{"compound": "UPt₂GaSi (uranium platinum gallium silicide)", "space_group": "P4/nmm", "system": "temperature: 1200", "method": "PET-OMat", "mean α_L (300–1200 K) from uMLIP molecular dynamics [10⁻⁶/K]": 16.9, "largest minus smallest linear CTE along the crystallographic axes (300 to 1200 K, molecular dynamics with a foundation potential) [10⁻⁶/K]": 59.1}
{"compound": "ilmenite-type MgSnO₃", "method": "HSE", "calculated VBM–CBM gap [eV]": 4.56, "expt.": "MgSnO3 (phase not stated): optical gap = 3.38 eV (film, direct allowed, spray-deposited from 1:1 Mg:Sn solution, annealed at 500 C, Tauc plot)"}
{"compound": "CaMg₄SnSb₂ (calcium magnesium tin antimonide)", "space_group": "R3̄m", "method": "vdW-DF-cx", "net magnetic moment μ [μ_B/atom]": 0.00}
{"compound": "β-Tl₃VO₄", "method": "GGA-PBE", "volume [A^3/atom]": 21.3}
{"compound": "Sc3NiAl5", "space_group": "Imma", "method": "r²SCAN", "ΔE_f [eV/atom]": -0.59}
{"compound": "CuTaMoO₆ (copper tantalum molybdenum oxide)", "space_group": "R3", "method": "HSE", "calculated smallest direct band-gap energy E_g,dir [eV]": 1.54}
{"compound": "Rb2Gd3AsS4", "space_group": "P63/mmc", "method": "GGA-PBE", "maximum local moment m_max [Bohr magnetons]": 6.89, "magnetisation μ_0M [T]": 0.00, "energy change from FM to the most stable non-FM ordering [meV per magnetic atom]": -4}
{"compound": "Fe7Co9", "space_group": "Pm-3m", "method": "r²SCAN", "volume [A^3/atom]": 11.3}
{"compound": "CoTcF₆ (cobalt technetium fluoride)", "space_group": "R3̄", "method": "r2SCAN+U", "ΔE_f [eV/atom]": -2.45}
{"compound": "CsMn2AsPo", "space_group": "I4mm", "method": "r2SCAN+rVV10", "ΔE_f [eV/atom]": -0.68}
{"compound": "ThIr₂Si₂ (thorium iridium silicide)", "space_group": "P4/nmm", "method": "r²SCAN", "net magnetic moment μ [μ_B/atom]": 0.00}
{"compound": "LiO2", "space_group": "R-3m", "method": "r²SCAN", "ΔE_f [eV/atom]": -0.99}
{"compound": "LiMn₆Ge₄Si₂", "space_group": "P6/mmm", "method": "GGA-PBE", "calculated density [g/cm³]": 6.35, "E_hull (compound itself excluded from the hull) [meV per atom]": 45, "atomisation energy per atom [eV/atom]": 3.99, "DOS(E_F) [per eV per atom]": 0.62}
{"compound": "Rb₃AlAs₂ (rubidium aluminum arsenide)", "space_group": "Ibam", "method": "HSE", "calculated VBM–CBM gap [eV]": 1.03}
{"compound": "Sc₂MoB₆ (scandium molybdenum boride)", "space_group": "R3̄m", "method": "r²SCAN", "calculated density [g/cm³]": 4.97, "atomisation energy per atom [eV/atom]": 6.53, "DOS(E_F) [per eV per atom]": 0.073}
{"compound": "K₂Na₂PdH₄ (potassium sodium palladium hydride)", "space_group": "Cmcm", "method": "r2SCAN+rVV10", "volume [A^3/atom]": 17.5}